Relaxed structures from a DFT study of Si(OEt)4 adsorbed on bare θ-TaN(0001), ending in Ta

They can include metastable forms and reference structures, such as a clean host or a free molecule. Learned potentials proposed many of the starting structures, and made any amorphous part.

A slab (C8H20N36O4SiTa48), relaxed in r2SCAN+rVV10 with the first 36 atoms held:
117
Lattice="10.1499 0 0 -5.0749 8.79 0 0 0 33" pbc="T T F"
Ta 0 0 5
Ta 5.075 0 5
Ta 2.537 1.465 5
Ta 7.612 1.465 5
Ta 0 2.93 5
Ta 5.075 2.93 5
Ta -2.537 4.395 5
Ta 2.537 4.395 5
Ta 0 5.86 5
Ta 5.075 5.86 5
Ta -2.537 7.325 5
Ta 2.537 7.325 5
N 3.383 0 6.44
N 8.458 0 6.44
N 0.846 1.465 6.44
N 5.921 1.465 6.44
N -1.692 2.93 6.44
N 3.383 2.93 6.44
N 0.846 4.395 6.44
N 5.921 4.395 6.44
N -1.692 5.86 6.44
N 3.383 5.86 6.44
N -4.229 7.325 6.44
N 0.846 7.325 6.44
Ta 0 0 7.88
Ta 5.075 0 7.88
Ta 2.537 1.465 7.88
Ta 7.612 1.465 7.88
Ta 0 2.93 7.88
Ta 5.075 2.93 7.88
Ta -2.537 4.395 7.88
Ta 2.537 4.395 7.88
Ta 0 5.86 7.88
Ta 5.075 5.86 7.88
Ta -2.537 7.325 7.88
Ta 2.537 7.325 7.88
N 8.457 0.003 9.322
N 0.842 1.47 9.325
N 5.923 1.464 9.322
N -1.692 2.93 9.333
N 3.384 2.929 9.322
N 0.842 4.391 9.325
N 5.925 4.393 9.324
N -1.694 5.855 9.326
N 3.385 5.858 9.32
N -4.229 7.326 9.319
N 0.844 7.321 9.318
N -1.695 8.789 9.319
Ta -0.003 0.009 10.763
Ta 2.535 1.47 10.764
Ta 7.613 1.467 10.778
Ta -0.007 2.932 10.791
Ta 5.079 2.927 10.767
Ta 2.538 4.393 10.763
Ta 7.613 4.39 10.79
Ta -0.002 5.854 10.766
Ta 5.081 5.859 10.763
Ta -2.54 7.326 10.762
Ta 2.537 7.323 10.755
Ta -0.001 8.786 10.758
N 3.378 0.008 12.165
N 0.846 1.476 12.194
N 5.922 1.458 12.179
N 3.392 2.931 12.179
N 8.453 2.914 12.233
N 0.85 4.387 12.192
N 5.905 4.384 12.189
N -1.686 5.876 12.205
N 3.385 5.859 12.165
N 0.849 7.316 12.16
N 5.912 7.337 12.165
N 3.375 8.785 12.179
Ta 5.068 0.023 13.611
Ta 2.562 1.46 13.639
Ta 5.068 2.943 13.642
Ta 2.547 4.401 13.634
Ta 0.038 5.874 13.62
Ta 5.036 5.87 13.631
Ta 2.518 7.299 13.614
Ta -2.554 7.364 13.63
Ta 5.092 8.749 13.618
Ta 7.59 1.387 13.714
Ta 7.588 4.393 13.683
Ta 0.072 2.922 13.759
O -1.624 5.993 14.988
Si 8.093 3.068 15.849
O 7.734 1.406 15.896
O -0.343 3.043 15.963
C -1.374 6.309 16.403
H -0.525 6.998 16.399
H 1.897 7.649 16.393
H 9.165 0.034 16.464
H 2.07 1.87 16.518
H -2.809 7.896 16.602
H 1.158 4.155 16.797
C 8.27 0.505 16.889
H -1.086 5.381 16.892
H -3.45 6.274 16.931
C -2.584 6.923 17.047
H 5.819 2.515 17.067
C 0.552 3.288 17.08
H 5.14 4.849 17.315
C 2.167 8.261 17.262
C 1.428 2.097 17.374
O 7.605 3.567 17.353
H 0.84 1.21 17.615
H 1.258 8.731 17.642
H 8.558 1.112 17.754
C 6.32 3.125 17.831
H -0.076 3.544 17.937
H 2.576 7.599 18.029
H -2.384 7.055 18.114
H 2.071 2.331 18.226
C 5.432 4.288 18.205
H 6.506 2.481 18.697
H 4.521 3.91 18.675
H 5.934 4.957 18.906

The free adsorbate (C8H20O4Si), relaxed in r2SCAN+rVV10:
33
C8H20O4Si
Si 0.049 0.131 -0.395
C 0.181 -3.067 -1.909
C 0.948 -2.334 -0.831
O 1.022 -0.938 -1.126
H 0.653 -2.91 -2.88
H -0.844 -2.7 -1.959
H 0.162 -4.138 -1.701
H 1.976 -2.702 -0.767
H 0.481 -2.495 0.15
C 0.256 3.865 -1.642
C -0.339 2.722 -0.855
O 0.389 1.531 -1.147
H -0.287 4.79 -1.439
H 1.303 4.01 -1.371
H 0.204 3.657 -2.71
H -0.294 2.932 0.222
H -1.393 2.579 -1.121
C -2.624 -1.472 1.27
C -2.519 -0.206 0.449
O -1.501 -0.33 -0.543
H -2.811 -2.33 0.623
H -1.699 -1.641 1.822
H -3.445 -1.395 1.987
H -3.454 -0.012 -0.084
H -2.314 0.651 1.098
C 2.539 -0.309 1.968
C 1.509 0.783 1.77
O 0.3 0.261 1.216
H 2.829 -0.742 1.01
H 3.433 0.096 2.447
H 2.136 -1.1 2.601
H 1.244 1.24 2.727
H 1.907 1.572 1.121

A slab (C8H20N36O4SiTa48), relaxed in rev-vdW-DF2 with the first 36 atoms held:
117
Lattice="10.1844 0 0 -5.0922 8.8199 0 0 0 33.1122" pbc="T T F"
Ta 0 0 5.017
Ta 5.092 0 5.017
Ta 2.546 1.47 5.017
Ta 7.638 1.47 5.017
Ta 0 2.94 5.017
Ta 5.092 2.94 5.017
Ta -2.546 4.41 5.017
Ta 2.546 4.41 5.017
Ta 0 5.88 5.017
Ta 5.092 5.88 5.017
Ta -2.546 7.35 5.017
Ta 2.546 7.35 5.017
N 3.394 0 6.462
N 8.487 0 6.462
N 0.849 1.47 6.462
N 5.941 1.47 6.462
N -1.698 2.94 6.462
N 3.395 2.94 6.462
N 0.849 4.41 6.462
N 5.941 4.41 6.462
N -1.698 5.88 6.462
N 3.394 5.88 6.462
N -4.243 7.35 6.462
N 0.849 7.35 6.462
Ta 0 0 7.907
Ta 5.092 0 7.907
Ta 2.546 1.47 7.907
Ta 7.638 1.47 7.907
Ta 0 2.94 7.907
Ta 5.092 2.94 7.907
Ta -2.546 4.41 7.907
Ta 2.546 4.41 7.907
Ta 0 5.88 7.907
Ta 5.092 5.88 7.907
Ta -2.546 7.35 7.907
Ta 2.546 7.35 7.907
N 3.395 5.879 9.35
N 3.396 0.003 9.36
N 8.486 0.002 9.351
N 0.853 1.469 9.354
N 5.935 1.469 9.36
N 3.397 2.936 9.358
N 8.485 2.937 9.351
N 0.849 4.41 9.351
N 5.938 4.405 9.354
N -1.698 5.881 9.351
N -4.241 7.35 9.353
N 0.846 7.353 9.354
Ta 0.003 0.001 10.8
Ta 5.089 0.003 10.823
Ta 2.55 1.469 10.82
Ta 7.633 1.47 10.804
Ta 0.001 2.939 10.798
Ta 5.089 2.935 10.82
Ta 2.55 4.407 10.801
Ta 7.637 4.408 10.797
Ta -0.003 5.883 10.795
Ta 5.092 5.877 10.796
Ta -2.541 7.354 10.807
Ta 2.545 7.352 10.797
N 3.389 0.007 12.245
N 8.489 0.004 12.212
N 0.854 1.47 12.231
N 3.391 2.937 12.239
N 8.488 2.932 12.211
N 0.846 4.417 12.204
N 5.937 4.411 12.222
N -1.699 5.877 12.213
N 3.395 5.883 12.208
N -4.237 7.343 12.21
N 0.849 7.337 12.223
N 5.927 1.471 12.257
Ta 10.165 0.009 13.672
Ta 7.652 1.454 13.677
Ta -0.026 2.931 13.668
Ta -2.548 4.419 13.656
Ta 2.521 4.435 13.664
Ta 0.016 5.841 13.669
Ta 5.118 5.92 13.666
Ta -2.558 7.328 13.687
Ta 2.56 7.338 13.662
Ta 2.48 1.482 13.801
Ta 5.091 2.993 13.781
Ta 0.022 8.782 13.764
O 4.67 3.222 15.844
O -0.585 8.381 15.837
Si 4.529 1.409 15.943
H 0.093 5.54 15.905
O 2.786 1.471 15.967
H 4.895 6.047 16.117
H 3.031 4.414 16.338
H 0.913 1.798 16.701
H -1.462 6.009 16.693
C -0.37 6.113 16.749
H 1.168 7.626 16.676
H -3.755 8.133 16.691
C 4.029 4.137 16.752
C 0.078 7.547 16.83
C 4.858 5.375 17
C 1.856 1.371 17.08
H 7.771 0.68 17.17
H 6.579 2.863 17.224
H 5.888 5.127 17.292
O 5.132 1.379 17.498
C -3.427 8.761 17.537
H 0 5.57 17.637
H 3.861 3.589 17.694
H 4.387 5.97 17.8
H -0.17 7.972 17.812
H 2.243 2.006 17.894
C 6.302 2.077 17.946
H -2.501 8.342 17.956
C 7.475 1.128 18.132
H -4.207 8.73 18.315
H 8.341 1.685 18.525
H 7.229 0.322 18.841
H 6.043 2.566 18.902

A slab (C8H20N36O4SiTa48), relaxed in vdW-DF2 with the first 36 atoms held:
117
Lattice="10.427 0 0 -5.2135 9.03 0 0 0 33.9009" pbc="T T F"
Ta 0 0 5.136
Ta 5.214 0 5.136
Ta 2.606 1.505 5.136
Ta 7.82 1.505 5.136
Ta 0 3.01 5.136
Ta 5.214 3.01 5.136
Ta -2.606 4.515 5.136
Ta 2.606 4.515 5.136
Ta 0 6.02 5.136
Ta 5.213 6.02 5.136
Ta -2.606 7.525 5.136
Ta 2.606 7.525 5.136
N 3.475 0 6.616
N 8.689 0 6.616
N 0.869 1.505 6.616
N 6.083 1.505 6.616
N -1.738 3.01 6.616
N 3.475 3.01 6.616
N 0.869 4.515 6.616
N 6.083 4.515 6.616
N -1.738 6.02 6.616
N 3.475 6.02 6.616
N -4.345 7.525 6.616
N 0.869 7.525 6.616
Ta 0 0 8.095
Ta 5.214 0 8.095
Ta 2.606 1.505 8.095
Ta 7.82 1.505 8.095
Ta 0 3.01 8.095
Ta 5.214 3.01 8.095
Ta -2.606 4.515 8.095
Ta 2.606 4.515 8.095
Ta 0 6.02 8.095
Ta 5.213 6.02 8.095
Ta -2.606 7.525 8.095
Ta 2.606 7.525 8.095
N 3.475 0 9.581
N 8.688 0.001 9.574
N 0.872 1.506 9.576
N 6.078 1.505 9.582
N 3.478 3.006 9.583
N 8.686 3.011 9.576
N 0.868 4.514 9.572
N 6.082 4.51 9.58
N -1.74 6.019 9.579
N 3.478 6.019 9.573
N -4.342 7.524 9.574
N 0.866 7.527 9.572
Ta 2.609 7.526 11.05
Ta 0.002 0.002 11.052
Ta 5.209 0.002 11.073
Ta 2.609 1.506 11.076
Ta 7.813 1.506 11.063
Ta -0.001 3.014 11.056
Ta 5.21 3.005 11.084
Ta 2.614 4.511 11.058
Ta 7.817 4.512 11.067
Ta 0 6.021 11.052
Ta 5.219 6.016 11.059
Ta -2.607 7.53 11.067
N 3.455 0.013 12.533
N 8.695 0.001 12.495
N 0.874 1.505 12.507
N 6.072 1.524 12.531
N 3.472 3.006 12.537
N 8.682 3.005 12.503
N 0.877 4.519 12.484
N 6.073 4.5 12.526
N -1.74 6.02 12.531
N 3.479 6.023 12.49
N -4.345 7.525 12.497
N 0.888 7.506 12.486
Ta 5.26 0.024 14.032
Ta 7.863 1.506 14.02
Ta 0.013 2.965 13.994
Ta 2.555 4.535 13.995
Ta 7.814 4.48 14.024
Ta 0.057 6.032 13.98
Ta 5.173 6.033 13.997
Ta -2.616 7.519 14.026
Ta 2.596 7.527 13.998
Ta 5.196 9.003 13.991
Ta 2.539 1.476 14.118
Ta 5.225 3.074 14.14
O -1.687 6 15.387
Si 4.55 1.104 16.283
O 2.791 1.248 16.349
O 4.941 2.838 16.422
H 3.187 3.916 16.823
H -0.301 5.455 16.848
C -1.23 6.029 16.825
H 0.918 1.738 17.045
H 5.173 5.524 16.981
H -1.016 7.073 17.048
H -4.085 8.262 17.182
C 4.117 3.663 17.344
C 1.812 1.27 17.46
H -2.511 4.411 17.472
H 1.549 7.55 17.566
H 6.917 1.008 17.702
H -3.175 6.037 17.746
O 4.87 0.519 17.835
C 4.834 4.911 17.819
C -2.268 5.439 17.753
C -3.695 8.897 17.981
H 3.883 3.03 18.201
H 2.213 1.901 18.253
C 6.232 0.467 18.366
H 5.685 4.654 18.447
H 4.132 5.512 18.409
H -2.794 8.445 18.401
C 1.483 8.05 18.535
H -1.863 5.436 18.77
H -4.453 8.961 18.769
H 2.475 8.029 18.998
H 0.791 7.496 19.175
H 6.214 0.987 19.328

A slab (C8H20N36O4SiTa48), relaxed in rev-vdW-DF2 with the first 36 atoms held:
117
Lattice="10.1844 0 0 -5.0922 8.8199 0 0 0 33.1122" pbc="T T F"
Ta 0 0 5.017
Ta 5.092 0 5.017
Ta 2.546 1.47 5.017
Ta 7.638 1.47 5.017
Ta 0 2.94 5.017
Ta 5.092 2.94 5.017
Ta -2.546 4.41 5.017
Ta 2.546 4.41 5.017
Ta 0 5.88 5.017
Ta 5.092 5.88 5.017
Ta -2.546 7.35 5.017
Ta 2.546 7.35 5.017
N 3.394 0 6.462
N 8.487 0 6.462
N 0.849 1.47 6.462
N 5.941 1.47 6.462
N -1.698 2.94 6.462
N 3.395 2.94 6.462
N 0.849 4.41 6.462
N 5.941 4.41 6.462
N -1.698 5.88 6.462
N 3.394 5.88 6.462
N -4.243 7.35 6.462
N 0.849 7.35 6.462
Ta 0 0 7.907
Ta 5.092 0 7.907
Ta 2.546 1.47 7.907
Ta 7.638 1.47 7.907
Ta 0 2.94 7.907
Ta 5.092 2.94 7.907
Ta -2.546 4.41 7.907
Ta 2.546 4.41 7.907
Ta 0 5.88 7.907
Ta 5.092 5.88 7.907
Ta -2.546 7.35 7.907
Ta 2.546 7.35 7.907
N 0.848 1.47 9.352
N 5.939 1.469 9.353
N -1.698 2.942 9.353
N 3.392 2.942 9.356
N 0.85 4.413 9.36
N 5.939 4.411 9.353
N -1.695 5.881 9.356
N 3.393 5.878 9.357
N -4.243 7.349 9.356
N 0.849 7.346 9.358
N -1.697 8.817 9.353
N 3.394 8.818 9.351
Ta 0 0.002 10.799
Ta 2.544 1.468 10.8
Ta 7.638 1.472 10.795
Ta 0.001 2.946 10.803
Ta 5.089 2.94 10.799
Ta -2.547 4.414 10.801
Ta 2.543 4.41 10.816
Ta 0.002 5.879 10.818
Ta 5.088 5.878 10.805
Ta -2.543 7.349 10.806
Ta 2.547 7.347 10.808
Ta 0.003 8.814 10.804
N 3.399 0 12.218
N 8.498 0.027 12.203
N 0.847 1.474 12.213
N 5.938 1.469 12.218
N 3.389 2.942 12.229
N 8.485 2.939 12.21
N 5.941 4.406 12.213
N -1.69 5.876 12.233
N 3.386 5.855 12.242
N -4.242 7.35 12.241
N 0.831 7.331 12.241
N 0.849 4.414 12.252
Ta 5.074 0.027 13.689
Ta 10.162 0.029 13.672
Ta 2.572 1.494 13.666
Ta 7.643 1.461 13.674
Ta -0.006 2.905 13.674
Ta 5.111 2.937 13.674
Ta 7.64 4.377 13.669
Ta 5.095 5.864 13.675
Ta -2.523 7.351 13.681
Ta 2.52 7.379 13.662
Ta 2.582 4.387 13.781
Ta -0.055 5.855 13.788
O 5.931 7.35 15.016
Si 1.881 6.234 15.845
O 2.517 4.625 16.014
O 0.191 5.819 16.008
H -0.072 3.81 16.493
H 4.463 4.141 16.536
H -2.324 4.893 16.502
C 5.773 7.267 16.48
H 3.089 2.066 16.66
H 4.691 7.319 16.67
H 6.144 6.272 16.766
H 1.047 0.54 16.859
H -2.584 8.338 16.936
H 0.971 8.508 16.95
H 8.371 0.594 16.998
C 3.464 4.158 17.014
C -0.217 4.804 16.963
C -3.659 8.378 17.17
O 2.258 6.893 17.336
C -1.654 5.004 17.373
C 3.073 2.781 17.498
C 1.679 8.154 17.725
H 0.458 4.882 17.831
H 3.468 4.895 17.831
H -1.805 6.002 17.81
C 7.848 0.379 17.944
H 2.07 2.782 17.95
H -1.936 4.24 18.115
H 7.395 1.318 18.301
H 3.799 2.436 18.252
H -3.793 8.274 18.259
H 1.101 7.977 18.65
H 8.581 0.037 18.691

A slab (C8H20N36O4SiTa48), relaxed in vdW-DF2 with the first 36 atoms held:
117
Lattice="10.427 0 0 -5.2135 9.03 0 0 0 33.9009" pbc="T T F"
Ta 0 0 5.136
Ta 5.214 0 5.136
Ta 2.606 1.505 5.136
Ta 7.82 1.505 5.136
Ta 0 3.01 5.136
Ta 5.214 3.01 5.136
Ta -2.606 4.515 5.136
Ta 2.606 4.515 5.136
Ta 0 6.02 5.136
Ta 5.213 6.02 5.136
Ta -2.606 7.525 5.136
Ta 2.606 7.525 5.136
N 3.475 0 6.616
N 8.689 0 6.616
N 0.869 1.505 6.616
N 6.083 1.505 6.616
N -1.738 3.01 6.616
N 3.475 3.01 6.616
N 0.869 4.515 6.616
N 6.083 4.515 6.616
N -1.738 6.02 6.616
N 3.475 6.02 6.616
N -4.345 7.525 6.616
N 0.869 7.525 6.616
Ta 0 0 8.095
Ta 5.214 0 8.095
Ta 2.606 1.505 8.095
Ta 7.82 1.505 8.095
Ta 0 3.01 8.095
Ta 5.214 3.01 8.095
Ta -2.606 4.515 8.095
Ta 2.606 4.515 8.095
Ta 0 6.02 8.095
Ta 5.213 6.02 8.095
Ta -2.606 7.525 8.095
Ta 2.606 7.525 8.095
N 0.868 1.504 9.573
N 6.081 1.503 9.574
N -1.739 3.012 9.574
N 3.472 3.011 9.578
N 0.87 4.518 9.584
N 6.081 4.516 9.574
N -1.735 6.021 9.579
N 3.474 6.018 9.58
N -4.344 7.524 9.579
N 0.87 7.521 9.581
N -1.738 9.027 9.575
N 3.475 9.027 9.573
Ta -0.001 0.001 11.057
Ta 2.603 1.502 11.057
Ta 7.819 1.507 11.051
Ta 0 3.017 11.06
Ta 5.21 3.01 11.055
Ta -2.607 4.52 11.058
Ta 2.602 4.515 11.079
Ta 0.005 6.019 11.082
Ta 5.209 6.018 11.064
Ta -2.603 7.524 11.064
Ta 2.608 7.521 11.07
Ta 0.004 9.023 11.061
N 8.7 0.026 12.487
N 0.862 1.508 12.494
N 6.078 1.505 12.497
N 3.468 3.013 12.512
N 8.685 3.01 12.489
N 0.866 4.517 12.539
N 6.08 4.511 12.494
N -1.724 6.019 12.52
N 3.469 5.991 12.532
N -4.343 7.523 12.53
N 0.858 7.508 12.527
N -1.732 9.028 12.499
Ta 5.189 0.037 14.016
Ta 10.396 0.038 14.005
Ta 2.634 1.535 13.992
Ta 7.825 1.492 14.002
Ta -0.008 2.966 14.001
Ta 5.238 3.006 14
Ta 7.829 4.473 13.997
Ta 5.222 5.996 14.004
Ta -2.574 7.529 14.014
Ta 2.57 7.557 14.018
Ta 2.659 4.484 14.128
Ta -0.07 5.994 14.136
O 6.07 7.528 15.384
Si 1.964 6.436 16.267
O 2.606 4.799 16.396
O 0.254 6.017 16.405
C 5.911 7.437 16.875
H -0.151 4.057 17.023
H 4.48 4.135 17.013
H -2.316 5.297 17.077
H 4.838 7.469 17.061
H 2.911 2.188 17.151
H 6.297 6.457 17.154
H 1.019 0.506 17.306
C -0.201 5.065 17.446
H -2.718 8.556 17.363
C 3.486 4.252 17.456
H 8.625 0.553 17.585
C -3.786 8.564 17.59
H 1.077 8.712 17.56
O 2.345 7.044 17.797
C -1.611 5.402 17.904
C 2.953 2.917 17.962
H 3.529 4.996 18.251
H 0.505 5.14 18.276
H -1.663 6.424 18.288
C 1.798 8.311 18.282
H 1.955 3.024 18.394
C 8.129 0.295 18.524
H 3.627 2.531 18.734
H -1.909 4.71 18.698
H -3.919 8.431 18.668
H 7.713 1.212 18.953
H 1.262 8.089 19.21
H 3.657 8.923 19.22
